Calculated properties

At the PBEsol+U level, Cd3Be2SeTe4 (I-4m2, tetragonal) shows a conduction-band effective mass of 0.09 m0.